Calculations on the gas-phase ion-pair formation e⁻ + As(SiMe3)Cl2 → AsCl2⁻ + SiMe3⁺ + e⁻ with r2SCAN-D4//ωB97X-D3(BJ) (remark: not checked against measurements; a ground state's spin is unsure) yield a 0 K thermochemical threshold energy of 7.25 eV.

With r2SCAN-D4//ωB97X-D3(BJ), we obtain for dissociative electron ionisation of an isolated BeCl molecule (products: Be, Cl⁺, 2 e⁻) (remark: not checked against measurements) a 0 K thermochemical threshold energy of 17.37 eV.

Calculations on dissociative electron attachment to gas-phase BH2(CF3) yielding H⁻ and BH(CF3) with CCSD(T)//ωB97X-D3(BJ) (remark: not checked against measurements) yield a 0 K thermochemical threshold energy of 3.84 eV.

Calculations on the gas-phase dissociative electron attachment e⁻ + CH2=C=O → CO + CH2⁻ (parent molecule: ketene) with B2GP-PLYP-D3(BJ)//ωB97X-D3(BJ) (remark: not checked against measurements) yield a 0 K thermochemical threshold energy of 2.83 eV.

With B2GP-PLYP-D3(BJ)//ωB97X-D3(BJ), we obtain for the reaction C6F6(g) + e⁻ → C6F5⁺(g) + F(g) + 2e⁻ (parent molecule: hexafluorobenzene) (remark: this method's mean absolute error is over its lab check's limit; a ground state's spin is unsure) a 0 K thermochemical threshold energy of 14.90 eV.

With B2GP-PLYP-D3(BJ)//ωB97X-D3(BJ), we obtain for the gas-phase dissociative ionization e⁻ + ReBr2 → ReBr + Br⁺ + 2 e⁻ (remark: not checked against measurements; a ground state's spin is unsure) a 0 K thermochemical threshold energy of 15.84 eV.

Calculations on the gas-phase dissociative ionization e⁻ + SnCl2(OMe) → SnCl(OMe) + Cl⁺ + 2 e⁻ with CCSD(T)//ωB97X-D3(BJ) (remark: not checked against measurements) yield a 0 K thermochemical threshold energy of 14.61 eV.

With r2SCAN-D4//ωB97X-D3(BJ), we obtain for the gas-phase dissociative ionization e⁻ + CF3CF=CHF → CF3CFCF⁺ (rearranged) + H + 2 e⁻ (parent molecule: (Z)-1,2,3,3,3-pentafluoropropene) a 0 K thermochemical threshold energy of 12.01 eV.

With CCSD(T)//ωB97X-D3(BJ), we obtain for the gas-phase dissociative ionization e⁻ + InHEt2 → InHEt⁺ + C2H5 + 2 e⁻ (remark: not checked against measurements) a 0 K thermochemical threshold energy of 8.64 eV.

With PBE0-D3(BJ)//ωB97X-D3(BJ), we obtain for the gas-phase ion-pair formation e⁻ + CdBr2 → CdBr⁺ + Br⁻ + e⁻ (remark: not checked against measurements) a 0 K thermochemical threshold energy of 8.58 eV.

Calculations on the gas-phase dissociative ionization e⁻ + MoOI2 → MoOI + I⁺ + 2 e⁻ with CCSD(T)//ωB97X-D3(BJ) (remark: not checked against measurements; some of this molecule's thresholds have a large triples correction; includes a large, rough spin-orbit shift) yield a 0 K thermochemical threshold energy of 13.34 eV.

With B2GP-PLYP-D3(BJ)//ωB97X-D3(BJ), we obtain for the gas-phase dissociative electron attachment e⁻ + Hnacnac → nacnac⁻ + H (parent molecule: N,N'-dimethyl-2,4-pentanediimine (enamine), nacnac: the neutral radical of the N,N'-dimethyl-2,4-pentanediiminato ligand) (remark: not checked against measurements) a 0 K thermochemical threshold energy of 2.11 eV.

Calculations on the gas-phase electron-impact dissociative ionization Ru(OAc) + e⁻ → Ru⁺ + OAc + 2e⁻ with B2GP-PLYP-D3(BJ)//ωB97X-D3(BJ) (remark: not checked against measurements; an atom's spin-orbit lowering may be too small) yield a 0 K thermochemical threshold energy of 10.77 eV.

Calculations on the gas-phase dissociative electron attachment e⁻ + Al(CF3)Cl2 → AlCl2 + CF3⁻ with B2GP-PLYP-D3(BJ)//ωB97X-D3(BJ) (remark: not checked against measurements) yield a 0 K thermochemical threshold energy of 1.53 eV.

Calculations on the gas-phase dissociative ionization e⁻ + SiF4(py) → SiF3(py)⁺ + F + 2 e⁻ (py: pyridine) with B2GP-PLYP-D3(BJ)//ωB97X-D3(BJ) (remark: not checked against measurements) yield a 0 K thermochemical threshold energy of 11.39 eV.

With r2SCAN-D4//ωB97X-D3(BJ), we obtain for the gas-phase dissociative ionization e⁻ + SiF4(PMe3) → SiF3(PMe3) + F⁺ + 2 e⁻ (remark: not checked against measurements) a 0 K thermochemical threshold energy of 23.92 eV.

With B2GP-PLYP-D3(BJ)//ωB97X-D3(BJ), we obtain for the gas-phase dissociative ionization e⁻ + Co(CO)2(NO)(NCMe) → Co(CO)(NO)(NCMe)⁺ + CO + 2 e⁻ (NCMe: acetonitrile) (remark: not checked against measurements; an electronic state is unsure) a 0 K thermochemical threshold energy of 8.43 eV.

With B2GP-PLYP-D3(BJ)//ωB97X-D3(BJ), we obtain for dissociative electron attachment to gas-phase Ir(O)H yielding H⁻ and IrO (remark: not checked against measurements; a ground state's spin is unsure) a 0 K thermochemical threshold energy of 2.49 eV.

With r2SCAN-D4//ωB97X-D3(BJ), we obtain for the gas-phase dissociative ionization e⁻ + NiCpH → NiCp⁺ + H + 2 e⁻ (remark: not checked against measurements) a 0 K thermochemical threshold energy of 9.74 eV.

With CCSD(T)//ωB97X-D3(BJ), we obtain for the Cl⁻ + Ti(NH2)2⁺ ion-pair channel of gas-phase TiCl(NH2)2 under electron impact (remark: not checked against measurements) a 0 K thermochemical threshold energy of 8.02 eV.

With CCSD(T)//ωB97X-D3(BJ), we obtain for dissociative electron attachment to gas-phase RhF2(OH) yielding F⁻ and RhF(OH) (remark: not checked against measurements) a 0 K thermochemical threshold energy of -0.31 eV.

With B2GP-PLYP-D3(BJ)//ωB97X-D3(BJ), we obtain for the gas-phase dissociative electron attachment e⁻ + MoBr2(CO)4 → MoBr2(CO)3⁻ + CO (remark: not checked against measurements) a 0 K thermochemical threshold energy of -2.36 eV.

With r2SCAN-D4//ωB97X-D3(BJ), we obtain for NH2⁻ formation from Nb(NH2)3 by gas-phase DEA with loss of neutral Nb(NH2)2 (remark: not checked against measurements) a 0 K thermochemical threshold energy of 3.23 eV.

Calculations on the reaction Ir(SiH3)(CO)2(g) + e⁻ → Ir(SiH3)(CO)⁺(g, rearranged) + CO(g) + 2e⁻ with CCSD(T)//ωB97X-D3(BJ) (remark: not checked against measurements) yield a 0 K thermochemical threshold energy of 9.67 eV.